Calculated properties

According to hybrid DFT (HSE06), α-zinc metaphosphate (window: 770 1250) has a HSE06-calculated position of the strongest infrared absorption line in the range 770 to 1250 cm⁻¹ of 911 cm-1, an intensity of the strongest IR band between 770 and 1250 cm⁻¹ (HSE06) of 1524 km/mol per formula unit, a volume-normalized sum of IR mode intensities from 770 to 1250 cm⁻¹ calculated with HSE06 of 28.25 km/mol per Å³, a fraction of the full spectrum's total infrared intensity carried by the strongest line from 770 to 1250 cm⁻¹, calculated with HSE06 of 23 % and a highest Γ-point phonon frequency without LO–TO splitting (HSE06) of 1276 cm-1.